Calculated properties

Q: What does DFT-PBE give for tetragonal NiYTe (P4/nmm, no. 129)?
A: The atomic volume is 23.7 A^3/atom.